DFT results

crystal; case; functional; remark; QCC C_Q for Zn-67 [MHz]
a-InGaZnO4 (cooling rate 3 K/ps); "Zn atom (bonded to 4 O; 3.60 Å from the defect) at interstitial H (charge -1; as a hydroxyl; nearest metals Ga at 2.4 Å, Zn at 2.5 Å, Ga at 2.5 Å, Zn at 2.7 Å and Zn at 2.8 Å)"; LAK on r2SCAN geometries; "such values missed their lab check; a learned potential made the glass; it may ionize in a larger cell; metals trap two of the electrons, and in HSE06 such forms are almost never as stable as charge +1; includes a lasting rearrangement of the glass"; 12.4